Calculations on Cs2AuCl (Cmcm) with r2SCAN meta-GGA yield an electron effective mass m* of 0.76 m0.
Calculations on monoclinic Au2 S2 Si1 Te2 Zn1 (#5) with GGA-PBEsol yield an electron effective mass m* of 0.25 m0.
With GGA-PBEsol, we obtain for orthorhombic Al1 In1 O4 Zn1 (#74) an electron effective mass m* of 0.25 m0.
Calculations on orthorhombic Ag1 Ba1 S2 Se1 Y1 (#63) with r2SCAN meta-GGA yield an electron effective mass m* of 0.78 m0.
Calculations on orthorhombic N2 Se1 Sr4 (#63) with GGA-PBEsol yield an electron effective mass m* of 0.23 m0.
Calculations on rhombohedral Cd1 K2 P2 Rb2 (#166) with TASK yield an electron effective mass m* of 0.41 m0.
With DFT-LDA, we obtain for orthorhombic ordered Zn0.25Cd0.75Se0.25Te0.75 (#25) an electron effective mass m* of 0.06 m0.
With r2SCAN meta-GGA, we obtain for monoclinic ordered CaZr0.5Ti0.5O3 (#12) an electron effective mass m* of 0.87 m0.